Simulation summary

With HSE, we obtain for Cs3In2Br7 (I4/mmm) a calculated band gap of 0.00 eV.